Computed values

Task: estimate the r2SCAN result for Ag3Zn7 (C2/m).
Answer: volume 15 Å³/atom

Q: What does r²SCAN+rVV10 give for Mg(H2PO4)2·2H2O (P21/c)?
A: The volume is 9 Å³/atom.